DFT results

1. tetragonal VPd8 intermetallic [I4/mmm], Pt_Pd (next to 10 Pd and 2 V), 1 out of 24: r2SCAN+SOC (remark: doubtful: it includes the strain energy of another functional's geometry) substitution energy -0.2 eV
2. Sc2In2GaN5 [C2/m], (100) surface, 13.8 Å film: r2SCAN+SOC surface energy 2.8 J/m²
3. monoclinic Ge5Si2C [Pm]: DFT (r2SCAN) lattice constant a 6.541 Å, lattice constant b 3.785 Å, lattice constant c 6.575 Å
4. orthorhombic TiVO4 (titanium vanadium oxide) [C222_1], (110) slab, 9.2-Å-thick slab: r2SCAN+D3(BJ) (remark: doubtful: it includes the strain energy of another functional's geometry) surface energy 1.0 J/m²
5. monoclinic CaMnCl4 (calcium manganese chloride) [P2/m]: BEEF-vdW (remark: doubtful) hole mass (harmonic mean over directions) 2.061 m_e
6. triclinic Hf4SSe4Te3 [P1], neutral V_Se (site 2 of 4), 24-site supercell: rVV10 (remark: doubtful: it relaxed to a cell whose proportions differ from the given one's by over 8%) density of states within about 0.4 eV of the Fermi level 0.373 states/eV per atom
7. UIrSi3 [I4mm], Pt substituting for Ir, 1 in 5: DFT (PBEsol) lattice constant a 4.131 Å, lattice constant c 9.670 Å, mean distance from the doped site to its 5 nearest neighbours 2.360 Å, change in volume per atom 0.259 %
8. monoclinic Nb2MoWSe8 (niobium molybdenum tungsten selenide) [Pm]: rMGGAC density of states within about 0.4 eV of the Fermi level 0.385 states/eV per atom
9. trigonal Rh5Co8Ni3 intermetallic [P3m1]: TM density of states within about 0.4 eV of the Fermi level 1.103 states/eV per atom, spin polarisation near the Fermi level -35.85 %, largest spin moment on one atom 1.910 μB
10. hexagonal VRu3 intermetallic [P6_3/mmc]: mBEEF density of states within about 0.2 eV of the Fermi level 1.348 states/eV per atom
11. tetragonal Rb2NiF5 (rubidium nickel fluoride) [P4/mmm], neutral V_Rb, 32-site supercell: MS1 computed widest gap near the Fermi level 0.498 eV, computed gap between filled and empty levels 0.000 eV
12. tetragonal Pt2Ag3 intermetallic [I4/mmm]: DFT (PBEsol) bulk modulus 175 GPa
13. SrSc2O4 [Cmcm], neutral Sc vacancy, 42-atom cell: DFT (r2SCAN) net spin moment of the cell 3 μB, largest spin moment on one atom 0.804 μB
14. rhombohedral BaHf4S8 (barium hafnium sulfide) [R-3m], N_S (site 2 of 2), 1 out of 16: DFT (r2SCAN) (remark: doubtful) substitution energy 0.1 eV
15. monoclinic ZrMoWO8 (zirconium molybdenum tungsten oxide) [Cm]: PET-OMat-S (machine-learned potential) shear modulus (Hill average) 20.30 GPa, Young's modulus (Hill average) 50.89 GPa, highest zone-centre vibration of the computed cell 973.7 cm⁻¹, Poisson's ratio (Hill average) 0.253, longitudinal speed of sound in a polycrystal 3.808 km/s, transverse speed of sound in a polycrystal 2.189 km/s
16. monoclinic Sb7PS12 [Pm]: r2SCAN+D3(BJ) volume 24 Å³ per atom